DFT results

Q: What does r2SCAN+U give for MgMn₂SnO₆ [R3]?
A: The rms displacement along one axis at 298 K (Mg) is 0.073 Å, the rms displacement along one axis at 298 K (Mn) is 0.064 Å, the rms displacement along one axis at 298 K (Sn) is 0.058 Å and the rms displacement along one axis at 298 K (O) is 0.073 Å.

Task: estimate the r2SCAN+rVV10 result for CHN₅O₃ [Cc].
Answer: rms displacement along one axis at 298 K (C) 0.129 Å, rms displacement along one axis at 298 K (H) 0.184 Å, rms displacement along one axis at 298 K (N) 0.137 Å and rms displacement along one axis at 298 K (O) 0.161 Å

Q: What does r2SCAN+rVV10 give for BAsO3 [P21/c]?
A: The rms displacement along one axis at 298 K (B) is 0.100 Å, the rms displacement along one axis at 298 K (As) is 0.097 Å and the rms displacement along one axis at 298 K (O) is 0.118 Å.

Q: What does r2SCAN+rVV10 give for GaAsSeS₃ [P1]?
A: The rms displacement along one axis at 298 K (Ga) is 0.108 Å, the rms displacement along one axis at 298 K (As) is 0.099 Å, the rms displacement along one axis at 298 K (Se) is 0.120 Å and the rms displacement along one axis at 298 K (S) is 0.120 Å.

Task: estimate the r2SCAN+U result for BaMoSbO₆ [P312].
Answer: rms displacement along one axis at 298 K (Ba) 0.106 Å, rms displacement along one axis at 298 K (Mo) 0.076 Å, rms displacement along one axis at 298 K (Sb) 0.076 Å and rms displacement along one axis at 298 K (O) 0.101 Å

Q: What does r2SCAN+rVV10 give for C₄H₇NO₄ [P2₁]?
A: The rms displacement along one axis at 298 K (C) is 0.122 Å, the rms displacement along one axis at 298 K (H) is 0.182 Å, the rms displacement along one axis at 298 K (O) is 0.159 Å and the rms displacement along one axis at 298 K (N) is 0.122 Å.

Q: What does r²SCAN give for BaAg2SnS4 [I222]?
A: The rms displacement along one axis at 298 K (Ag) is 0.167 Å, the rms displacement along one axis at 298 K (Ba) is 0.122 Å, the rms displacement along one axis at 298 K (Sn) is 0.105 Å and the rms displacement along one axis at 298 K (S) is 0.119 Å.

Q: What does r²SCAN give for Ca₂BiSbO₆ [R3]?
A: The rms displacement along one axis at 298 K (Ca) is 0.085 Å, the rms displacement along one axis at 298 K (Bi) is 0.076 Å, the rms displacement along one axis at 298 K (Sb) is 0.062 Å and the rms displacement along one axis at 298 K (O) is 0.092 Å.

Task: estimate the r2SCAN+rVV10 result for Cu2CrTe4 [I-42m].
Answer: rms displacement along one axis at 298 K (Cu) 0.133 Å, rms displacement along one axis at 298 K (Cr) 0.113 Å and rms displacement along one axis at 298 K (Te) 0.135 Å

Task: estimate the r²SCAN result for Zn₄MnSe₄S [Imm2].
Answer: rms displacement along one axis at 298 K (Zn) 0.115 Å, rms displacement along one axis at 298 K (Mn) 0.114 Å, rms displacement along one axis at 298 K (Se) 0.100 Å and rms displacement along one axis at 298 K (S) 0.103 Å

Task: estimate the r2SCAN+rVV10 result for Ag₂HgSnSeS₃ [Cm].
Answer: rms displacement along one axis at 298 K (Ag) 0.259 Å, rms displacement along one axis at 298 K (Hg) 0.204 Å, rms displacement along one axis at 298 K (Sn) 0.123 Å, rms displacement along one axis at 298 K (Se) 0.186 Å and rms displacement along one axis at 298 K (S) 0.161 Å

Q: What does r2SCAN+rVV10 give for AgAl₃As₂Te₂ [P4̄m2]?
A: The rms displacement along one axis at 298 K (Ag) is 0.179 Å, the rms displacement along one axis at 298 K (Al) is 0.105 Å, the rms displacement along one axis at 298 K (As) is 0.097 Å and the rms displacement along one axis at 298 K (Te) is 0.122 Å.